Computed values

When an In atom (bonded to 5 O; 3.28 Å from the defect) at interstitial H (charge -1; as a hydroxyl; nearest metals Zn at 2.4 Å, In at 2.6 Å, In at 2.6 Å, Zn at 2.8 Å and In at 3.2 Å) in amorphous InGaZnO4 is calculated with HSE06 on r2SCAN geometries (remark: such values missed their lab check, which had only other elements; a learned potential made the glass; it may ionize in a larger cell; metals trap two of the electrons, and in HSE06 such forms are almost never as stable as charge +1; includes a lasting rearrangement of the glass), the nuclear quadrupole interaction constant C_Q(¹¹⁵In) is -113 MHz.